{"compound": "Sr3Hf3HO8", "space_group": "No. 1", "system": "close pair", "method": "r²SCAN", "shortest distance between the two H atoms [Å]": 3.546}